rev-vdW-DF2 gives zirconium substituting for molybdenum (Zr$_\text{Mo}$) (next to 3 Se and 3 Te) in Mo$_{2}$Se$_{3}$Te (P3m1) (substitution level 1/8) a substitution energy E$_{sub}$ of -0.61 eV. PET-MAD-S 1.6 (machine-learned potential) predicts that N substituting for C (site 5 of 6) in TiMo3Si2C6 (P3m1) (1 in 24) has a substitution energy E$_{sub}$ of -1.30 eV.